Computed values

When an O atom (bonded to 2 In and 1 Ga; 3.38 Å from the defect) at an O vacancy holding one H (charge -1; as H on metal; the missing O was bonded to 1 In, 1 Ga and 1 Zn; nearest metals In at 1.6 Å, Ga at 1.7 Å, Zn at 2.5 Å, Zn at 2.7 Å and Ga at 3.7 Å) in amorphous InGaZnO4 is calculated with HSE06 on r2SCAN geometries (remark: such values missed their lab check; a learned potential made the glass; metals trap two of the electrons, and in HSE06 such forms are almost never as stable as charge +1), the oxygen-17 quadrupolar coupling C_Q is 5.97 MHz.
When an O atom (bonded to 1 In, 2 Ga and 1 Zn; 3.75 Å from the defect) at interstitial H (charge +1; as a hydroxyl; nearest metals Zn at 2.4 Å, Zn at 2.5 Å, Ga at 2.6 Å, Zn at 2.7 Å and In at 2.7 Å) in amorphous multicomponent oxide with In, Ga and Zn cations in a mole ratio of 1:3:2 is calculated with LAK on r2SCAN geometries (remark: such values missed their lab check; a learned potential made the glass), the oxygen-17 quadrupolar coupling C_Q is -1.50 MHz.
We ran HSE06 on r2SCAN geometries on an O atom (bonded to 1 In, 1 Ga and 1 Zn; to 1 In, 2 Ga and 1 Zn without the defect; 2.93 Å from the defect) at an O vacancy (charge +2; the missing O was bonded to 3 In and 1 Ga; nearest metals In at 2.0 Å, In at 2.4 Å, In at 2.7 Å, Ga at 2.9 Å and In at 3.2 Å) in amorphous multicomponent oxide with In, Ga and Zn cations in a mole ratio of 4:2:3 (remark: such values missed their lab check; a learned potential made the glass) and found that its oxygen-17 quadrupolar coupling C_Q is 6.87 MHz.
We ran LAK on r2SCAN geometries on an O atom (neighbours Zn at 1.95 Å (which has 4 O), Zn at 2.12 Å (5 O), In at 2.16 Å (5 O), In at 2.17 Å (5 O); 3.87 Å from the defect) at interstitial H (charge -1; as H on metal; nearest metals Zn at 1.6 Å, In at 2.0 Å, Zn at 2.3 Å, Zn at 2.8 Å and In at 3.3 Å) in amorphous In-Zn oxide (In:Zn = 1:2) (remark: such values missed their lab check; a learned potential made the glass; usually not the lowest form at this charge) and found that its oxygen-17 quadrupolar coupling C_Q is 1.78 MHz and its EFG tensor asymmetry is 0.44.
We ran r2SCAN with semicore states on an O atom (bonded to 1 In, 1 Ga and 1 Zn at 1.84 to 2.01 Å) in amorphous In-Ga-Zn oxide (In:Ga:Zn = 2:1:1) (defect-free, quenched sample 5) (remark: such values missed their lab check; a learned potential made the glass) and found that its oxygen-17 quadrupolar coupling C_Q is 5.72 MHz.
We ran LAK on r2SCAN geometries on an O atom (bonded to 3 In and 1 Ga; 2.70 Å from the defect) at an O vacancy holding one H (charge +1; as H on metal; the missing O was bonded to 3 In; nearest metals In at 2.1 Å, In at 2.1 Å, In at 2.1 Å, Ga at 3.5 Å and In at 3.8 Å) in amorphous multicomponent oxide with In, Ga and Zn cations in a mole ratio of 3:1:1 (remark: such values missed their lab check; a learned potential made the glass) and found that its oxygen-17 quadrupolar coupling C_Q is 2.21 MHz.
When an O atom (bonded to 4 In at 2.18 to 2.35 Å) in amorphous In2O3 (a-In2O3) (defect-free, quenched sample 2) is calculated with LAK on r2SCAN geometries (remark: such values missed their lab check; a learned potential made the glass; the sign means little, as η is near 1), the oxygen-17 quadrupolar coupling C_Q is 2.47 MHz.
When an O atom (bonded to 2 Ga and 1 Zn; 3.85 Å from the defect) at an O vacancy holding two H (charge 0; as two H on metals; the missing O was bonded to 1 In and 2 Ga; nearest metals Ga at 1.8 Å, In at 2.1 Å, Ga at 2.5 Å, Zn at 3.3 Å and Ga at 3.4 Å) in amorphous multicomponent oxide with In, Ga and Zn cations in a mole ratio of 2:3:1 is calculated with HSE06 on r2SCAN geometries (remark: such values missed their lab check; a learned potential made the glass), the oxygen-17 quadrupolar coupling C_Q is 5.43 MHz.